First-principles data

LuTaS4 in C2/c (+1.5% uniaxial strain along [001]) was studied in hybrid DFT (HSE06), where its lowest optical-branch frequency at the BZ center (negative for an imaginary mode) equals 69.23 cm^-1.